Q: What does r²SCAN give for Ag₂BaGaTe₄ (#121)?
A: The formation energy is -0.7 eV/atom.

Task: estimate the r2SCAN+rVV10 result for RbScF₄ (#127).
Answer: formation energy -3.9 eV/atom

Task: estimate the r²SCAN result for GdGaAl3 (I4mm).
Answer: formation energy -0.4 eV/atom

Task: estimate the r2SCAN+rVV10 result for CsMn₂Zn₂Sb₃ (#194).
Answer: formation energy -0.3 eV/atom

Task: estimate the r2SCAN+D4 result for SiH₂F₂·H₂O (#4).
Answer: formation energy -1.4 eV/atom

Task: estimate the rev-vdW-DF2 result for GeCl₂ (germanium dichloride) (#171).
Answer: formation energy -0.9 eV/atom

Q: What does r2SCAN+rVV10 give for CsGaTe₂ (#15)?
A: The formation energy is -0.9 eV/atom.

Q: What does r²SCAN give for LaCdPO (#129)?
A: The formation energy is -2.0 eV/atom.

Q: What does r²SCAN give for Lu₂Co₁₅Ni₂ (#166)?
A: The formation energy is -0.1 eV/atom.

Q: What does GGA-PBE give for ordered Cs₀.₅Li₂.₅TeCl (#21)?
A: The formation energy is -1.3 eV/atom.

Q: What does r²SCAN give for NaNb3O6 (C2/m)?
A: The formation energy is -2.5 eV/atom.

Task: estimate the r²SCAN result for CaWMoO₇ (#1).
Answer: formation energy -2.5 eV/atom

Q: What does r²SCAN give for LiMgGaF₆ (#102)?
A: The formation energy is -3.3 eV/atom.

Task: estimate the GGA-PBE result for Hf3N4 (Cmmm).
Answer: formation energy -1.4 eV/atom

Task: estimate the r2SCAN+U+rVV10 result for Rb3Mn2Br7 (I4/mmm).
Answer: formation energy -1.6 eV/atom

Q: What does GGA-PBE give for SmZn₂Al₂ (#139)?
A: The formation energy is -0.4 eV/atom.

Q: What does GGA-PBE give for YNi2 (P6/mmm)?
A: The formation energy is -0.4 eV/atom.

As measured, RbH (Fm-3m) has a formation enthalpy of -12 kcal/mol (rock-salt, 298 K).
Task: estimate the r2SCAN+rVV10 result for rocksalt rubidium hydride.
Answer: formation energy -0.3 eV/atom

Task: estimate the r²SCAN result for Ti2HO (P-3m1).
Answer: formation energy -1.6 eV/atom

Task: estimate the HSE result for KGd₄O₂N₃ (#166).
Answer: formation energy -2.1 eV/atom

Task: estimate the r2SCAN0 result for KZnBe₃F₉ (#188).
Answer: formation energy -3.4 eV/atom

Task: estimate the r²SCAN result for Os₉Al₇ (#221).
Answer: formation energy -0.3 eV/atom

Q: What does vdW-DF-cx give for LiSnN (P3m1)?
A: The formation energy is -0.3 eV/atom.

Q: What does r2SCAN+U give for Na₂LiFeF₆ (#14)?
A: The formation energy is -2.9 eV/atom.